Task: estimate the AM05 result for SrPb2Se3 (P-3m1).
Answer: electron effective mass m* 0.19 mₑ

Task: estimate the r²SCAN result for Zr8LiPdAg2 (I4/mmm, tetragonal) (remark: without LO-TO splitting).
Answer: highest optical phonon frequency at Γ 407 cm⁻¹

Task: estimate the HSE result for ZrMnCoGe (F-43m, cubic) ((001) in-plane biaxial strain of -1.5%).
Answer: theoretical band-gap energy 1.15 eV

Task: estimate the HSE06+D3 result for AsSeCl (P3m1, trigonal) ((0001) in-plane biaxial strain of -1.5%).
Answer: min. optical phonon freq. at Γ (imag. as negative) 98.63 cm⁻¹

Task: estimate the HSE result for RbAuS (Cmcm, orthorhombic).
Answer: theoretical min. direct gap 3.050 eV

Task: estimate the PET-OMAD-S (machine-learned potential) result for Ba2Bi2S5 (C2/m, monoclinic).
Answer: bulk modulus 50 GPa

Task: estimate the SCAN result for SrIrZn2 (R3m, rhombohedral) ((0001) in-plane biaxial strain of -1.5%).
Answer: density of states within about 0.2 eV of the Fermi energy 0.474 states/eV per atom and mean magnitude of the group velocity on the Fermi surface 4.263 10⁵ m/s

Q: What does GGA-PBEsol give for Nb6SbAl (Pm-3, cubic)?
A: The density of states within about 0.2 eV of the Fermi energy is 1.370 states/eV per atom.

Q: What does rVV10 give for MgY2Te4 (R-3m, rhombohedral) (cell parameters taken from MgBi2Te4)?
A: The min. optical phonon freq. at Γ (imag. as negative) is 30.26 cm⁻¹.

Task: estimate the rVV10 result for vanadium pentafluoride (VF5) (P4/n, tetragonal) (at p = 6 GPa) (remark: without LO-TO splitting).
Answer: highest optical phonon frequency at Γ 749 cm⁻¹

Q: What does r²SCAN give for Ag2Cd2I5Cl (Cm) (remark: doubtful)?
A: The hole eff. mass (directional harmonic avg.) is 0.881 mₑ.

Task: estimate the BLYP result for Ni3PdAg (C2/c, monoclinic) (remark: doubtful: it includes the strain energy of another functional's geometry).
Answer: formation energy 0.19 eV atom⁻¹

Q: What does GGA-PBEsol give for TiAlN2 (P4/mmm)?
A: The isotropic aggregate VP is 10.55 km/s, the polycrystalline transverse sound velocity is 6.370 km/s and the Debye temperature from elastic wave velocities is 1010 K.

Task: estimate the PET-OMAD-S (machine-learned potential) result for ordered ZnS0.25Se0.5Te0.25 (I-42m, tetragonal).
Answer: mean atomic volume 22.8 Å^3/atom

Q: What does LC-ωPBE give for Bi2ZrO5 (Cmc21, orthorhombic)?
A: The theoretical band-gap energy is 8.62 eV.

Task: estimate the optB88-vdW result for molybdenum triboride (MoB3) (R-3m, rhombohedral).
Answer: mean atomic volume 9.3 Å^3/atom